Calculated properties

Pd7AuAs2 [I4/mmm] by r2SCAN -> average volume per atom 16 Å^3/atom
CsCe2CuTeSe3 [Cmcm] by r2SCAN+rVV10 -> average volume per atom 31 Å^3/atom
ordered MgTe0.5Se0.5 [R3m] by r2SCAN+rVV10 shifted to the HSE06 gap -> static index of refraction (electronic only) 2.20, optical dielectric constant 4.84, refractive index at 589 nm 2.31, zero-frequency electronic birefringence Δn(0) 0.007, birefringence value (Δn) at λ = 589 nm 0.010, photon energy at which the direct absorption coefficient reaches 1 μm⁻¹ 3.16 eV
Cs3Ca2Br3Cl4 [Immm] by r2SCAN+rVV10 -> calculated minimum direct band gap 5.44 eV